Simulation summary

tetragonal NaMgAs (space group P4/nmm, tetragonal), under uniaxial strain of +1.5% in the [001] direction, other dimensions fixed by WC => theoretical smallest valence-to-conduction band gap at the same k-point 0.830 eV
CsMgCl3 (space group R-3m) by SevenNet-0 (machine-learned potential) => enthalpy of formation -2.03 eV per atom
hexagonal NaSn₂AsBr₂ (space group P6̄m2, hexagonal) by PW91 => density of states within about 0.2 eV of the Fermi energy 0.122 states/eV per atom
rhombohedral ordered Mg<sub>0.5</sub>Zn<sub>0.5</sub>O (space group R3m, rhombohedral) by r2SCAN+D3(BJ)-ATM (remark: without LO-TO splitting) => maximum zone-center phonon frequency (no LO-TO splitting) 561 cm^-1
tetragonal RuIrCo<sub>2</sub> (space group P4/mmm, tetragonal), lattice fixed to that of TaIrCo<sub>2</sub> by DFT (PBE) => density of states within about 0.2 eV of the Fermi energy 1.298 states/eV per atom, Fermi-surface average of v<sub>F</sub> 3.835 10⁵ m/s, spin polarisation in the vicinity of the Fermi level -7.48 %, largest local spin magnetic moment μ<sub>spin</sub> 0.946 Bohr magnetons
orthorhombic BaCdOS (space group Cmcm, orthorhombic) by HSE06@PBE => theoretical smallest valence-to-conduction band gap at the same k-point 2.744 eV
hexagonal RuWCN (space group P6<sub>3</sub>mc, hexagonal) by r2SCAN meta-GGA => cell volume per atom 10.5 Å3/atom
triclinic TiSn<sub>2</sub>SiO<sub>8</sub> (space group P-1, triclinic) by HSE06 hybrid DFT => theoretical smallest valence-to-conduction band gap at the same k-point 3.748 eV
Cu3NbO4 (space group P-43m) by MACE-MPA-0+D3(BJ) (machine-learned potential) => enthalpy of formation -0.79 eV per atom
CrZrCN (space group P4/mmm) by MACE-MPA-0 (machine-learned potential) => cell volume per atom 10.7 Å3/atom
trigonal Sr<sub>2</sub>Bi<sub>2</sub>Te<sub>5</sub> (space group P-3m1, trigonal) by r2SCAN+rVV10 => lowest zone-center optical phonon frequency (negative if imaginary) -37.09 cm^-1
rhombohedral LiAgTa<sub>2</sub>O<sub>6</sub> (space group R3, rhombohedral) by PBE+U => electron effective mass 0.88 m_0
trigonal ordered Mg<sub>0.25</sub>Zn<sub>0.75</sub>O (space group P3m1, trigonal) by DFT (PBEsol) (remark: without LO-TO splitting) => maximum zone-center phonon frequency (no LO-TO splitting) 586 cm^-1
orthorhombic ordered Sn<sub>0.5</sub>Si<sub>0.5</sub>O<sub>2</sub> (space group Cmmm, orthorhombic), biaxial ε<sub>∥</sub> = +0.5%, (001) plane by DFT-LDA => E<sub>strained</sub> − E<sub>unstrained</sub> 0.656 meV/atom, mean in-plane stress (negative in compression) 2.180 GPa
cubic NaAg<sub>2</sub> (space group Fd-3m, cubic) by vdW-DF-cx => density of states within about 0.2 eV of the Fermi energy 0.273 states/eV per atom
tetragonal MnCoAl<sub>2</sub> (space group P4/mmm, tetragonal) by DFT (PBEsol) => density of states within about 0.2 eV of the Fermi energy 0.659 states/eV per atom, Fermi-surface average of v<sub>F</sub> 2.996 10⁵ m/s, spin polarisation in the vicinity of the Fermi level -65.83 %, largest local spin magnetic moment μ<sub>spin</sub> 1.587 Bohr magnetons
rutile TiO2 (space group P42/mnm), +1.5% shear strain between [100] and [001] by rigid-ion Morse (force field) => E<sub>strained</sub> − E<sub>unstrained</sub> 0.992 meV/atom, tangential stress 2.022 GPa
InS, isolated sheet, uniaxial ΔL/L<sub>0</sub> = -0.8% along the in-plane direction orthogonal to a shortest lattice vector by DFT (PBE) => electron effective mass 0.24 m_0
tetragonal BaAlS<sub>2</sub>F (space group P4/mmm, tetragonal) by revPBE => cell volume per atom 19.9 Å3/atom
Ti2HfTa2Si5 (space group R3m) by r2SCAN+D3(BJ)-ATM => enthalpy of formation -0.34 eV per atom
rhombohedral CuAlSSe (space group R3m, rhombohedral), biaxial ε<sub>∥</sub> = -1.5%, (11-20) plane by DFT (PBE) => relative change in the (11-20) interplanar spacing 0.879 %
TiV3O8 (space group P2/m), +1% biaxial strain in the (001) plane, other dimensions held by SevenNet-0 (machine-learned potential) => E<sub>strained</sub> − E<sub>unstrained</sub> 3.098 meV/atom, mean in-plane stress (negative in compression) 4.700 GPa
tetragonal CsAuCl3 perovskite (space group I4/mmm), +2.4% uniaxial strain along [001] by DFT (PBEsol) => lattice parameter a 7.306 Å, lattice constant c 11.09 Å, D<sub>calc</sub> 4.895 g/cc, average nearest-neighbor distance ⟨d<sub>NN</sub>⟩ 2.592 Å, distance from gold to the closest atom in its first coordination shell 2.302 Å, maximum distance from Au to its first-shell neighbors 2.330 Å [experimental value: unstrained CsAuCl3 (tetragonal perovskite superlattice, I4/mmm): a = 7.49, c = 10.87 Å]
orthorhombic Ni<sub>3</sub>Cu<sub>3</sub>Sn<sub>2</sub> (space group Pmm2, orthorhombic), +3% equibiaxial strain in (100), other strain components zero by r2SCAN meta-GGA => theoretical bandgap 0.00 eV